Computed values

| Crystal | Symmetry | System | Functional | Result |
|---|---|---|---|---|
| ScMg2Cu | I4/mmm | spin-orbit: if heavy | phonons alone in r2SCAN, at 300 K | phonon contribution to the electrical resistivity at 300 K at the r2SCAN level, with any spin-orbit coupling (SOC) correction included 19.72 μΩ-cm; r2SCAN electron mean free path at 300 K, including any spin-orbit correction 6.4 nm |
| C2 Hf1 Nb2 | R3̄m, rhombohedral | spin-orbit: if heavy | the Boltzmann equation for a metal (on r2SCAN's electron-phonon coupling, with PBEsol's spin-orbit correction) | phonon contribution to the electrical resistivity at 300 K at the r2SCAN level, with any spin-orbit coupling (SOC) correction included 17.83 μΩ-cm; electron-phonon resistivity at 300 K along the direction of highest conductivity 16.88 μΩ-cm; ratio of the largest to the smallest principal resistivity 1.19; r2SCAN electron mean free path at 300 K, including any spin-orbit correction 13.3 nm; Drude momentum relaxation time of electrons at 300 K in r2SCAN, with any spin-orbit coupling correction included 21.1 fs; r2SCAN resistivity of a square wire of width 8 nm at 300 K, including any spin-orbit correction 41.1 μΩ-cm |
| N1 Ti2 Zn1 | P6₃/mmc, hexagonal | spin-orbit: if heavy | phonons alone in r2SCAN, at 300 K | phonon contribution to the electrical resistivity at 300 K at the r2SCAN level, with any spin-orbit coupling (SOC) correction included 34.78 μΩ-cm; r2SCAN electron mean free path at 300 K, including any spin-orbit correction 5.3 nm |
| C4 N1 Zr8 | R3̄m, rhombohedral | spin-orbit: if heavy | phonons alone in r2SCAN, at 300 K | phonon contribution to the electrical resistivity at 300 K at the r2SCAN level, with any spin-orbit coupling (SOC) correction included 37.90 μΩ-cm; r2SCAN electron mean free path at 300 K, including any spin-orbit correction 9.5 nm |
| Sc2TaC2 | P-3m1 | spin-orbit: if heavy | the Boltzmann equation for a metal (on r2SCAN's electron-phonon coupling, with PBEsol's spin-orbit correction) | phonon contribution to the electrical resistivity at 300 K at the r2SCAN level, with any spin-orbit coupling (SOC) correction included 17.12 μΩ-cm; lowest principal value of ρe-ph at 300 K from r2SCAN with any correction for spin-orbit interaction 12.41 μΩ-cm; ratio of worst-direction to best-direction resistivity in r2SCAN, after any SOC correction 5.75; r2SCAN electron mean free path at 300 K, including any spin-orbit correction 10.7 nm; Drude momentum relaxation time of electrons at 300 K in r2SCAN, with any spin-orbit coupling correction included 17.9 fs; r2SCAN resistivity of a square wire of width 8 nm at 300 K, including any spin-orbit correction 24.5 μΩ-cm |
| Ge4 Pd4 Sc3 | Immm, orthorhombic | spin-orbit: if heavy | phonons alone in r2SCAN, at 300 K | phonon contribution to the electrical resistivity at 300 K at the r2SCAN level, with any spin-orbit coupling (SOC) correction included 66.33 μΩ-cm; r2SCAN electron mean free path at 300 K, including any spin-orbit correction 3.9 nm |
| C3 N1 Ti4 | R3̄m, rhombohedral | spin-orbit: if heavy | phonons alone in r2SCAN, at 300 K | phonon contribution to the electrical resistivity at 300 K at the r2SCAN level, with any spin-orbit coupling (SOC) correction included 13.81 μΩ-cm; r2SCAN electron mean free path at 300 K, including any spin-orbit correction 13.3 nm |
| NaPt5Be4 | Pmmm | spin-orbit: if heavy | the Boltzmann equation for a metal (on r2SCAN's electron-phonon coupling, with PBEsol's spin-orbit correction) | phonon contribution to the electrical resistivity at 300 K at the r2SCAN level, with any spin-orbit coupling (SOC) correction included 12.12 μΩ-cm; electron-phonon resistivity at 300 K along the direction of highest conductivity 8.75 μΩ-cm; ratio of the largest to the smallest principal resistivity 5.40; r2SCAN electron mean free path at 300 K, including any spin-orbit correction 11.2 nm; Drude momentum relaxation time of electrons at 300 K in r2SCAN, with any spin-orbit coupling correction included 12.7 fs; r2SCAN resistivity of a square wire of width 8 nm at 300 K, including any spin-orbit correction 17.4 μΩ-cm |
| In4 La1 | Cmmm, orthorhombic | spin-orbit: if heavy | phonons alone in r2SCAN, at 300 K | phonon contribution to the electrical resistivity at 300 K at the r2SCAN level, with any spin-orbit coupling (SOC) correction included 34.52 μΩ-cm; r2SCAN electron mean free path at 300 K, including any spin-orbit correction 6.1 nm |
| Sc4AsTe3 | P-3m1 | spin-orbit: if heavy | the Boltzmann equation for a metal (on r2SCAN's electron-phonon coupling, with PBEsol's spin-orbit correction) | phonon contribution to the electrical resistivity at 300 K at the r2SCAN level, with any spin-orbit coupling (SOC) correction included 42.85 μΩ-cm; lowest principal value of ρe-ph at 300 K from r2SCAN with any correction for spin-orbit interaction 33.44 μΩ-cm; ratio of worst-direction to best-direction resistivity in r2SCAN, after any SOC correction 2.93; r2SCAN electron mean free path at 300 K, including any spin-orbit correction 6.1 nm; electron mean free time in the Drude model at 300 K 15.4 fs; r2SCAN resistivity of a square wire of width 8 nm at 300 K, including any spin-orbit correction 49.9 μΩ-cm |
| Al2 Ta1 | I4₁/amd, tetragonal | spin-orbit: if heavy | the Boltzmann equation for a metal (on r2SCAN's electron-phonon coupling, with PBEsol's spin-orbit correction) | phonon contribution to the electrical resistivity at 300 K at the r2SCAN level, with any spin-orbit coupling (SOC) correction included 46.23 μΩ-cm; electron-phonon resistivity at 300 K along the direction of highest conductivity 40.20 μΩ-cm; ratio of the largest to the smallest principal resistivity 1.64; r2SCAN electron mean free path at 300 K, including any spin-orbit correction 6.4 nm; Drude momentum relaxation time of electrons at 300 K in r2SCAN, with any spin-orbit coupling correction included 13.7 fs; r2SCAN resistivity of a square wire of width 8 nm at 300 K, including any spin-orbit correction 61.4 μΩ-cm |
| Cu1 Ta3 | P4/mmm, tetragonal | spin-orbit: if heavy | the Boltzmann equation for a metal (on r2SCAN's electron-phonon coupling, with PBEsol's spin-orbit correction) | phonon contribution to the electrical resistivity at 300 K at the r2SCAN level, with any spin-orbit coupling (SOC) correction included 38.81 μΩ-cm; electron-phonon resistivity at 300 K along the direction of highest conductivity 34.55 μΩ-cm; ratio of the largest to the smallest principal resistivity 1.49; r2SCAN electron mean free path at 300 K, including any spin-orbit correction 3.0 nm; Drude momentum relaxation time of electrons at 300 K in r2SCAN, with any spin-orbit coupling correction included 6.1 fs; r2SCAN resistivity of a square wire of width 8 nm at 300 K, including any spin-orbit correction 41.9 μΩ-cm |
| Nb2As3 | C2/m | spin-orbit: if heavy | phonons alone in r2SCAN, at 300 K | phonon contribution to the electrical resistivity at 300 K at the r2SCAN level, with any spin-orbit coupling (SOC) correction included 89.99 μΩ-cm; r2SCAN electron mean free path at 300 K, including any spin-orbit correction 3.6 nm |
| Ag5 Mg6 Tl1 | P4/mmm, tetragonal | spin-orbit: if heavy | the Boltzmann equation for a metal (on r2SCAN's electron-phonon coupling, with PBEsol's spin-orbit correction) | phonon contribution to the electrical resistivity at 300 K at the r2SCAN level, with any spin-orbit coupling (SOC) correction included 8.12 μΩ-cm; lowest principal value of ρe-ph at 300 K from r2SCAN with any correction for spin-orbit interaction 7.44 μΩ-cm; ratio of worst-direction to best-direction resistivity in r2SCAN, after any SOC correction 1.33; r2SCAN electron mean free path at 300 K, including any spin-orbit correction 15.2 nm; electron mean free time in the Drude model at 300 K 12.3 fs; r2SCAN resistivity of a square wire of width 8 nm at 300 K, including any spin-orbit correction 16.2 μΩ-cm |
| BiSc3Te2 | P63/mmc | spin-orbit: if heavy | the Boltzmann equation for a metal (on r2SCAN's electron-phonon coupling, with PBEsol's spin-orbit correction) | phonon contribution to the electrical resistivity at 300 K at the r2SCAN level, with any spin-orbit coupling (SOC) correction included 34.91 μΩ-cm; electron-phonon resistivity at 300 K along the direction of highest conductivity 28.73 μΩ-cm; ratio of the largest to the smallest principal resistivity 1.36; r2SCAN electron mean free path at 300 K, including any spin-orbit correction 7.9 nm; Drude momentum relaxation time of electrons at 300 K in r2SCAN, with any spin-orbit coupling correction included 18.8 fs; r2SCAN resistivity of a square wire of width 8 nm at 300 K, including any spin-orbit correction 49.2 μΩ-cm |